B3LYP gives layered LiCoO2 (R-3m) (remark: the highest of several in any direction) a zone-center LO phonon frequency of 709 1/cm.
r2SCAN+D4 gives rutile MgF2 (P42/mnm) (remark: the highest of several in any direction) a zone-center LO phonon frequency of 629 1/cm.
r2SCAN+rVV10 gives anatase TiO2 (I41/amd) (remark: the highest of several in any direction) a zone-center LO phonon frequency of 870 1/cm.
r2SCAN+rVV10 predicts that Ca(OH)2 (P-3m1) (remark: the highest of several in any direction) has a zone-center LO phonon frequency of 3803 1/cm.
HSEsol predicts that chalcopyrite CuGaS2 (remark: the highest of several in any direction) has a zone-center LO phonon frequency of 406 1/cm.
r2SCAN0 gives Nd2Zr2O7 (Fd-3m) (remark: the highest of several) a zone-center LO phonon frequency of 692 1/cm.
LDA gives cubic Cu3N (remark: the highest polar mode's; the same as its TO mode, since it is a metal in this method) a zone-center LO phonon frequency of 703 1/cm.
PBE+D3 predicts that olivine-type LiNiPO4 (remark: D3 may have made this false; the highest of several in any direction) has a zone-center LO phonon frequency of 1122 1/cm.
r2SCAN predicts that PtSe2 (P-3m1) (remark: the highest of several in any direction) has a zone-center LO phonon frequency of 230 1/cm.
PBE predicts that MnTiO3-I (remark: the highest of several in any direction) has a zone-center LO phonon frequency of 655 1/cm.
r2SCAN+D4 predicts that rocksalt EuTe (Fm-3m) (remark: the same as its TO mode, since it is a metal in this method) has a zone-center LO phonon frequency of 113 1/cm. Experimentally, EuTe (phase not stated) has a zone-centre LO phonon of 145 cm⁻¹ (1.8 K, resonant Raman scattering).
PBEsol predicts that double perovskite Cs2NaFeCl6 (Fm-3m) (remark: the highest of several) has a zone-center LO phonon frequency of 286 1/cm.
PBE0 predicts that wurtzite BeO (P63mc) (remark: the highest of several in any direction) has a zone-center LO phonon frequency of 1120 1/cm. In the lab, BeO (P63mc) shows a zone-centre LO phonon of 1095 cm⁻¹ (wurtzite, single crystal, E1).
r2SCAN+rVV10 predicts that HoPO4 (I41/amd) (remark: the highest of several in any direction) has a zone-center LO phonon frequency of 1194 1/cm.
PBE+D3 gives spinel ZnGa2O4 (remark: the highest of several) a zone-center LO phonon frequency of 638 1/cm.
PBE0 gives MgFe2O4 (Imma) (remark: the highest of several in any direction) a zone-center LO phonon frequency of 739 1/cm.
HSE06+D3 predicts that tetragonal Na3SbS4 (P-421c) (remark: the highest of several in any direction) has a zone-center LO phonon frequency of 422 1/cm.
HSE06+D3 gives T′-Nd2CuO4 (I4/mmm) (remark: the highest of several in any direction) a zone-center LO phonon frequency of 636 1/cm.
PBE0 gives Ag2WO4 (Pnn2) (remark: the highest of several in any direction) a zone-center LO phonon frequency of 929 1/cm.
r2SCAN+rVV10 gives monoclinic LaVO4 (remark: the highest of several in any direction) a zone-center LO phonon frequency of 949 1/cm.
RPBE predicts that InTe (Fm-3m) (remark: the same as its TO mode, since it is a metal in this method) has a zone-center LO phonon frequency of 68.1 1/cm.
HSE06 gives tellurantimony (Sb2Te3) (remark: the highest of several in any direction) a zone-center LO phonon frequency of 173 1/cm.
HSE06 gives chalcopyrite-type ZnSnP2 (remark: the highest of several in any direction) a zone-center LO phonon frequency of 368 1/cm.
HSEsol gives SiP2O7 (Pa-3) (remark: the highest of several) a zone-center LO phonon frequency of 1379 1/cm.